{"formula": "SnPb3AuKRbCs", "sg": "Pc", "case": "temperature: 300", "xc": "HSE06 hybrid DFT", "lattice thermal conductivity in its best direction at 300 K by the Boltzmann equation in HSE06 [W/(m K)]": 0.47, "mean lattice thermal conductivity with one isotope of each element at 300 K by the Boltzmann equation in HSE06 [W/(m K)]": 0.28, "share of the heat-carrying phonons' scattering that is by four-phonon collisions at 300 K by the Boltzmann equation in HSE06 [%]": 25.0, "free path beyond which half of the heat is carried at 300 K by the Boltzmann equation in HSE06 [nm]": 11.3, "lattice thermal conductivity along a at 300 K by the Boltzmann equation in HSE06 [W/(m K)]": 0.18, "lattice thermal conductivity along b at 300 K by the Boltzmann equation in HSE06 [W/(m K)]": 0.47}
{"formula": "full-Heusler TiFe2Si", "case": "temperature: 300, grain: 50", "xc": "HSE06 hybrid DFT", "lattice thermal conductivity in its best direction at 300 K by the Boltzmann equation in HSE06 [W/(m K)]": 98.75, "mean lattice thermal conductivity with one isotope of each element at 300 K by the Boltzmann equation in HSE06 [W/(m K)]": 127.70, "share of the heat-carrying phonons' scattering that is by four-phonon collisions at 300 K by the Boltzmann equation in HSE06 [%]": 7.0, "free path beyond which half of the heat is carried at 300 K by the Boltzmann equation in HSE06 [nm]": 78.2, "lattice thermal conductivity along a at 300 K by the Boltzmann equation in HSE06 [W/(m K)]": 98.75, "lattice thermal conductivity along b at 300 K by the Boltzmann equation in HSE06 [W/(m K)]": 98.75}